| Crystal | Symmetry | System | Theory | Remark | Result |
|---|---|---|---|---|---|
| wurtzite GaN | P63mc | Ca on Ga's site next to Mg on Ga's site, charge -1, spin 1/2, about Cs symmetry | PBEsol on HSE06 geometries | - | total spin-up minus spin-down population of the Ca atoms 0.04 electrons; total spin-up minus spin-down population of the Ga atoms 0.00 electrons; total spin-up minus spin-down population of the Mg atoms 0.00 electrons; total spin-up minus spin-down population of the N atoms 0.96 electrons |
| reaction Cu(dmap)* → Cu(CH3N(CH3)CH2C(CH3)O)* + H* on Al/Cu-terminated η2-CuAl(001) (axes b < c < a) | - | dmap: 1-dimethylamino-2-propoxide | r2SCAN+rVV10//rev-vdW-DF2 | this method puts whole depositions too far uphill | ΔE_r (each adsorbed species calculated separately) 0.60 eV |
| an extra Rh atom in amorphous MgAl2O4 | - | charge +2, mean over cells' lowest sites | r2SCAN | this method missed its lab check; a learned potential made the glass | shortest interatomic distance from Rh 2.02 angstrom |
| titanium silicocarbide | P63/mmc, no. 194 | Sn_i migration | optB86b-vdW on r2SCAN geometries | not checked against measurements | migration barrier within the (001) plane 1.38 eV; highest saddle-point energy along the Sn diffusion path relative to bulk Sn 3.08 eV |
| 4H-carborundum | - | Ag-on-Si substitution (Ag_Si), 4H polytype, charge 0, spin 3/2, on the hexagonal site of Si, about C3v symmetry, nucleus: Ag with 4 C at 2.14 to 2.15 Å, part of the defect and with the most spin | r2SCAN on HSE06 geometries | - | ∫(ρ↑ − ρ↓) dV over the atom's Voronoi cell 0.463 electrons |
| ZnInGaO4 | R3m | Sr on In's site | r2SCAN | - | no. of unpaired electrons for defect charge +1 0.0 |
| polar orthorhombic (Pca21) Hf0.5Zr0.5O2 with uncompensated vacancies on 3.12% of the O sites | - | (001) film at -2% biaxial strain, one quasi-random Hf16Zr16O62 cell, uniform polarization reversal with the polar and spacer layers swapping roles | PBEsol | the same calculation in r2SCAN+rVV10 missed its lab check; real films switch at far lower fields | intrinsic E_c from the steepest slope of the path (forward) 14.9 MV/cm; backward-switching intrinsic E_c, from the steepest gradient of the energy–polarization path 11.2 MV/cm |
| elemental silicon | - | substitutional Te dopant paired with a substitutional Ge dopant (Te_Si–Ge_Si), charge +1, spin 1/2, about C3v symmetry, nucleus: Si with 4 Si at 2.35 to 2.36 Å, 5.73 Å from the atom with the most spin, mean of 3 alike | HSE06 | probably depends on the cell's size; sensitive to the k-mesh; the isotropic part lacks core polarization | ²⁹Si isotropic hf coupling (A_xx + A_yy + A_zz)/3 -18.1 MHz; b(²⁹Si) (A∥ = a + 2b) -0.29 MHz |
| reaction Pt(CH3)3Cp(g) + 5 chd(g) → Pt(s) + 5 C6H6(g) + CpH(g) + 3 H2(g) + 3 CH4(g) | - | chd: 1,3-cyclohexadiene | CCSD(T) with measured sublimation enthalpies | - | Δ_rH(298 K) -4.43 eV |
| C on O's site with added H near the interface of amorphous HfO2 on amorphous InGa3Zn2O8 | - | 1.9 Å into the amorphous InGa3Zn2O8 from interface 1 | HISS | one site in one model; includes a wider rearrangement of the stack; not checked against measurements | energy released on binding a free H atom, with the defect in charge state +1 both before and after 4.01 eV; energy released on binding a free H atom, with the defect in charge state 0 both before and after 2.58 eV; energy released on binding a free H atom, with the defect in charge state -1 both before and after 4.79 eV |
| the reaction AlH3Br* → AlH3* + Br* on Al-terminated D023-ZrAl3(110) | - | - | harmonic transition-state theory on r2SCAN+rVV10//rev-vdW-DF2 | the same calculation in rev-vdW-DF2 missed its lab check on barriers | log10 of the forward rate constant in s⁻¹ at 200 °C 11.0; log10 of the forward rate constant in s⁻¹ at 300 °C 11.2; log10 of the forward rate constant in s⁻¹ at 400 °C 11.4; log10 of the reverse rate constant in s⁻¹ at 300 °C, per site at unit coverages 7.9 |
| an O vacancy with added F near the interface of SiO2 on Si0.75Ge0.25(001) strained to Si | - | 0.3 Å into the Si0.75Ge0.25 from interface 1 | r2SCAN | one site in one model; not checked against measurements | E_B for F relative to F_i 8.4 Å into Si0.75Ge0.25 (E_F at Si0.75Ge0.25 VBM, E_B > 0 bound) 1.83 eV; dissociation energy to interstitial F 8.4 Å inside the Si0.75Ge0.25, Fermi level at the middle of the Si0.75Ge0.25 band gap 1.83 eV; binding energy (bound if positive) versus interstitial F at a depth of 8.4 Å in Si0.75Ge0.25, Fermi energy at the CBM of Si0.75Ge0.25 1.70 eV |
| the reaction SiCl* → Cl* + Si* on Ni-terminated δ-Ni2Si(100) (axes b < a < c) precovered with 15.3 Si per nm² | - | 1.05 nm² cell | r2SCAN+rVV10//rev-vdW-DF2 | the same calculation in rev-vdW-DF2 missed its lab check on clean surfaces' barriers; the barrier may be too high, as the path starts above the reactants' lowest state; the clean surface's value is doubtful | ΔΔE_TS (covered − clean, each vs. gas phase) 1.45 eV |
| reaction TaCl* → Ta* + Cl* on Si-terminated TaSi2(10-12) precovered with 15.7 Si per nm² | - | A = 1.53 nm² | harmonic transition-state theory on r2SCAN+rVV10//rev-vdW-DF2 | the same calculation in rev-vdW-DF2 missed its lab check on clean surfaces' barriers; an adsorbed state may be short-lived; the layer has a lower arrangement that the search missed; the surface itself rearranges; the layer rearranges into a higher form than its reference, and a lower one may exist; the layer is metastable; only an estimate, as no saddle converged | log10 of the forward rate constant in s⁻¹ at 200 °C 0.5; log10 of the forward rate constant in s⁻¹ at 300 °C 2.6; log10 of the forward rate constant in s⁻¹ at 400 °C 4.0 |
| amorphous phase of In-Ga-Zn-O with 1:1:2 cation stoichiometry | - | O atom (bonded to 1 In, 1 Ga and 1 Zn at 1.82 to 2.06 Å), sample 7, generated by quenching, no defect introduced | LAK on r2SCAN geometries | such values missed their lab check; a learned potential made the glass | C_Q (e²qQ/h) of ¹⁷O 4.57 MHz |
| gaseous CClI3 | - | name: chlorotriiodomethane | G0W0@ωB97X-D3(BJ)//ωB97X-D3(BJ) | - | BE of occupied level 7 (levels counted from the highest, degeneracies grouped) 15.0 eV; BE of occupied level 8 (levels counted from the highest, degeneracies grouped) 18.7 eV |
| alpha-aluminium oxide | R-3c, no. 167 | O vacancy paired with a C-on-Al substitution (V_O–C_Al), net spin moment: 1 μB for charge -2, 0 μB for charge -3, metastable defect configuration for charge -2 | HISS | it has rearranged away from the named sites; the same atoms are lower as another defect; one charge is never the lowest (negative U); a lower electronic state was found; such values missed their lab check | vertical PL energy, conduction band electron captured by the defect at q = -2 0.88 eV; vertical excitation energy from the VBM to the defect level, initial charge state -2 8.56 eV |
| Cl-passivated Ge(100)-(2×1), one Cl per dimer atom, with 6.3 O per nm² adsorbed | - | cell area 1.28 nm² | r2SCAN+rVV10 | a rebuilt layer, which a real surface needn't reach; this method missed its lab check on level shifts | valence band maximum of the slab's upper half relative to vacuum -6.41 eV; conduction band edge of the slab's upper half on the absolute (vacuum) scale -4.96 eV |
| acetylacetone (enol) adsorbed on graphite(0001) | - | intact molecule, surface coverage 0.77 nm^-2 | rev-vdW-DF2//r2SCAN+rVV10 | - | adsorption energy E_ads (negative = exothermic) -0.57 eV |
| the transition state of the gas-phase protolysis Ru(C2H5)Cp(CO)2 + H2O2 → Ru(OOH)Cp(CO)2 + C2H6 | - | singlet path, step 1 of 2 | ωB97X-D3(BJ) | - | H-C internuclear distance for the bond formed in going from reactants to products 1.32 angstrom; bond order (Mayer) of the H–C bond formed on going from reactants to products 0.47 |
| ZnSe | F-43m | Fe on Zn's site at the perfect screw dislocation, Burgers vector 1/2⟨110⟩, line along ⟨110⟩, lowest core structure found, one defect per 16.0 Å of line | HSE06 on r2SCAN geometries | the same calculation in r2SCAN missed its lab check in Si | dislocation binding energy of the defect with charge 0, positive if attractive 0.20 eV; dislocation binding energy of the defect with charge +1, positive if attractive 0.31 eV |
| TiN | Fm-3m | Be on Ti's site | PBEsol on r2SCAN geometries | not checked against measurements | solution energy of Be relative to bulk Be and bulk Ti 2.78 eV |
| clean InAs(001)(2×4)-β2 | - | neutral Al atom on In's site, surface supercell of 2.96 nm² | HSE06-D3(BJ)//r2SCAN+rVV10 | r2SCAN+rVV10 missed its lab check | sixth-to-second-layer segregation energy for the fourfold site, negative if favorable 0.21 eV; segregation energy L6 → L2 (3-fold), negative = favourable 0.42 eV; fourth-layer segregation energy, referenced to the sixth layer, negative if favourable -0.03 eV |
| amorphous Ir72Ta18N10 (a-Ir72Ta18N10) | - | quenched from the melt, no thermal motion | LDA + Kubo-Greenwood on PBEsol geometries | the same calculation in r2SCAN missed its lab check on glasses; a learned potential made the glass | ρ_res 128 μΩ·cm |
| hydroxylated α-cristobalite SiO2(101) (single silanols, 4.9 OH/nm²) | - | band of the Hf-N stretch of NH bonded to C and Hf (one mode per cell) at the reacting site after the step O-HfCl3* + MeNH2 → O-HfCl2(NHMe)* + HCl (earlier: HfCl4 binds at O-H and loses Cl as HCl), simulation cell of 1.6 nm² | r2SCAN+rVV10 | not checked against measurements; the product may have lower forms; less sure, as it couples to atoms that were held | out-of-plane IR intensity per cell 1.1 km/mol |
| a 4-atom Rh cluster on hydroxylated monoclinic HfO2(-111), with 2.3 terminal OH and 2.3 bridging OH per nm² | - | lowest form found, unreacted with the surface | r2SCAN+rVV10 | this method missed its lab check; may include a change of the surface itself; rests on an intact structure that is metastable against reacting with the surface | binding energy per atom relative to isolated adatoms (positive = bound) 0.65 eV; E_detach (one atom to an isolated adatom) 1.40 eV |
| the reaction Ti(CH3)2Cp2* → Ti(CH3)Cp2* + CH3* on Si-terminated C54-TiSi2(111) precovered with 13.2 H per nm² | - | 1.82 nm² cell | r2SCAN+rVV10//rev-vdW-DF2 | the same calculation in rev-vdW-DF2 missed its lab check on clean surfaces' barriers; the layer has a lower arrangement that the search missed; the surface itself rearranges; counts from the reactant's rearranged layer; the top may be too high, as its layer is in a higher form than the reactant's; the search may have missed a lower arrangement of the layer; may include a further rebuilding of the surface; any barrier to entering the layer is left out; only an estimate, as no saddle converged | E_TS − E(gas-phase reactant) 0.30 eV |
| gaseous GaFBr2 | - | name: dibromofluorogallium | binary-encounter-Bethe (BEB) theory on G0W0 levels//ωB97X-D3(BJ) | not checked against measurements | total electron ionization cross section at 100 eV 11.1 Å²; total electron ionization cross section at 200 eV 9.03 Å²; total electron ionization cross section at 500 eV 5.57 Å²; total electron ionization cross section at 1000 eV 3.48 Å² |
| gaseous Mo(CO)5(SMe2) | - | name: pentacarbonyl(dimethyl sulfide)molybdenum | ωB97M-V//ωB97X-D3(BJ) | - | C-centred 2p character of the orbital holding the additional electron in the fragmented anion 45 %; Mo-centred 4d character of the orbital holding the additional electron in the fragmented anion 21 %; O-centred 2p character of the orbital holding the additional electron in the fragmented anion 18 %; contribution from outside the free atoms' occupied shells to the added electron's orbital in the fragmented anion 8 %; RMS orbital radius r_rms of the additional electron in the fragmented negative ion 2.2 angstrom |
| 2H-molybdenum(IV) sulfide | P63/mmc, no. 194 | W-on-Mo substitution paired with a N-on-S substitution (W_Mo–N_S), 2H phase, at the experimental lattice parameters, q = -1 | r2SCAN | - | average partial charge from Bader analysis of 2 sulfur atoms 4.0 Å away from the defect center -0.65 e; Mo Bader charge (one atom, 4.1 Å from the defect center) 1.24 e |
| Al2O3 on cation-terminated In0.5Ga0.5As(001) | - | O atom (bonded to 3 Al at 1.79 to 1.89 Å; 2.8 Å from the defect's centre; 2.6 Å into the amorphous Al2O3 from the interface) at an O vacancy (charge 0; 0.8 Å into the amorphous Al2O3 from the interface) in a stack | HSE06 | one small model of the interface; the alloy is an ordered stand-in; atoms move off their sites | IAO partial charge on O in the ground state -0.88 e |
| CH3C(CH2)(CH3)N* → CH3C(CH2)CH3* + N* elementary reaction on Si-terminated Mo3Si ((110) facet) with an N precoverage of 14.8 per nm² | - | A = 1.35 nm² | r2SCAN+rVV10//rev-vdW-DF2 | not checked against measurements; the surface itself rearranges; the layer rearranges into a lower form than its reference; the layer has a lower arrangement that the search missed; may include a further rebuilding of the surface | ΔE_r (each adsorbed species calculated separately) 1.65 eV |